First-principles data

HSE06+D3 gives a 2D slab of ReSeTe (#2) (1 ML) a calculated lowest direct bandgap of 1.828 eV. SOGGA predicts that a (112̄0)-oriented CuAuY₂Si₂ surface (#187) (4.2-Å-thick slab) has a calculated lowest direct bandgap of 0.395 eV. HISS gives a (112̄0)-oriented NaGeBiTe₃ surface (#156) (8.6-Å-thick slab) a calculated lowest direct bandgap of 1.756 eV. GGA-PBEsol gives a film with its surfaces parallel to the (100) planes of VNa₂KO₄ (slab thickness of about 14 Å, indexed in the ordered cell, O atoms nearest the surface replaced with Se) a calculated lowest direct bandgap of 1.648 eV. HSE gives a film with its surfaces parallel to the (112̄0) planes of KCs₄H₅ (thickness t ≈ 9 Å (ordered-cell indices)) a calculated lowest direct bandgap of 2.906 eV. HSE predicts that a (100)-oriented Hg₄CdSe₃Te₂ surface (#44) (8.9-Å-thick slab) has a calculated lowest direct bandgap of 1.285 eV. HISS gives SnGeSe2 (P21/m) a calculated lowest direct bandgap of 1.533 eV. HISS gives a (112̄0)-oriented Al₃In₂P₃Sb₂ surface (#160) (6.2-Å-thick slab) a calculated lowest direct bandgap of 0.935 eV.